SevenNet-0 (machine-learned potential) predicts that RbAuICl (space group R3m, No. 160) has an atomic volume of 51.9 Å³/atom.